First-principles data

crystal  system  method  remark  result
α-quartz SiO2(0001) with 9.7 geminal silanols per nm²  N atom (in C12H31N4W; bonded to C and W; N-C 1.45 Å, N-W 1.76 Å) of reacted W(NtBu)2(NMe2)2 (turned into C12H31N4W (with H from the slab, on O)), coverage 0.70 per nm²  HSE06 ΔSCF on r²SCAN+rVV10 geometries  its lab check passed, but had no case like this; other products may be lower  N 1s core ionization energy (relative to the vacuum level of the surface with no adsorbate, calibrated using one experimental peak) 402.75 eV
bare TiN(100)  N atom (bonded to 2 C and Zr, and to Ti of the surface; one of 3 alike) of intact adsorbed Zr(NMe2)4, coverage 0.86 per nm²  r²SCAN ΔSCF on r²SCAN+rVV10 geometries  its lab check passed, but had no case like this; the hole is probably overscreened in this small cell  N 1s binding energy (referenced to the Fermi level, calibrated to one measured line) 399.14 eV; E$_{B}$(N 1s) − E$_{B}$(substrate N 1s) 1.92 eV; N 1s final-state shift vs. the substrate line 1.22 eV
a-Si$_{3}$N$_{4}$ with 4.3 NH$_{2}$ sites and 4.3 NH sites per nm² of surface  surface N atom (bonded to 2 H and Si, and to Hf of the adsorbate; donating 2 H bonds to N; 0.8 Å below the adsorbate-free surface's top heavy atom) beside intact adsorbed Hf(NMe2)4, at a coverage of 0.86/nm²  r²SCAN ΔSCF on r²SCAN+rVV10 geometries  its lab check passed, but had no case like this; one small patch, and a learned potential made the glass; the surface is metastable, as it has a lower form; a bond of the surface opens  N 1s core ionization energy (relative to the vacuum level of the surface with no adsorbate, calibrated using one experimental peak) 402.59 eV; E$_{B}$(N 1s) − E$_{B}$(substrate N 1s) 1.57 eV; ΔBE_initial(N 1s) vs. substrate peak 1.18 eV; N 1s final-state shift vs. the substrate line 0.39 eV
gaseous tert-butylamine (tBuNH2)  N atom (bonded to 2 H and C), in the isolated-molecule limit  RPBE ΔSCF on r²SCAN+rVV10 geometries  -  binding energy E$_{b}$ of the nitrogen 1s level with respect to the vacuum level on a scale anchored to one measured peak 404.49 eV; N 1s core-level shift with respect to N bound to 3 H atoms in gaseous NH$_{3}$ -1.03 eV
bare a-InGaZnO$_{4}$  N atom (bonded to 2 C and Ta; one of 3 alike) of intact adsorbed Ta(NMe2)5, at a coverage of 0.86/nm²  PBEsol ΔSCF on r²SCAN+rVV10 geometries  its lab check passed, but had no case like this; one small patch, and a learned potential made the glass; partly dissociated, with a bond stretched by over 18%; at best metastable, as a reacted form is lower; a bond of the surface opens  N 1s core ionization energy (relative to the vacuum level of the surface with no adsorbate, calibrated using one experimental peak) 403.63 eV
clean α-Al$_{2}$O$_{3}$(0001) surface  N atom (bonded to 2 C and W, and to Al of the surface; one of 2 alike) of intact adsorbed W(NtBu)2(NMe2)2, at a coverage of 0.73/nm²  r²SCAN ΔSCF on r²SCAN+rVV10 geometries  its lab check passed, but had no case like this  N 1s core ionization energy (relative to the vacuum level of the surface with no adsorbate, calibrated using one experimental peak) 404.05 eV
pristine ZrN (100) facet  -  r²SCAN ΔSCF on r²SCAN+rVV10 geometries  its lab check passed, but had no case like this  Fermi-referenced N 1s binding energy of the interior line in the bulk, calibrated using one measured line 397.30 eV
amorphous HfO2 on amorphous InGaZn4O7  added N atom (bonded to 1 H at 1.02 Å, 1 Ga at 1.91 Å, 1 Zn at 2.02 Å and 1 Hf at 2.16 Å; 0.7 Å into the amorphous InGaZn4O7 from the interface) at an O vacancy with added NH (charge 0; 1.2 Å into the amorphous InGaZn4O7 from the interface) in a stack  PBEsol ΔSCF on HSE06 geometries  atoms' shifts narrowly missed their lab check; one small model of the interface  XPS binding energy of N 1s from the valence-band edge of amorphous InGaZn$_{4}$O$_{7}$, with single-line calibration to experiment 395.85 eV